Calculated properties

Cu5InSb (space group P4/mmm) by HSE06 hybrid DFT → theoretical bandgap energy 0.0 eV